Task: estimate the WC result for Cu2NiCo in Pmm2, no. 25.
Answer: D(E) averaged from about 0.2 eV below to about 0.2 eV above EF 0.908 states/eV per atom, DOS spin polarization near EF -54.48 % and largest local spin magnetic moment μ_spin 1.701 Bohr magnetons